Calculated properties

Al1 P1 [P4<sub>2</sub>/mnm, #136] was studied in PBEsol, where its lowest Γ-point phonon frequency excluding acoustic modes (imaginary reported as negative) equals 42.27 1/cm.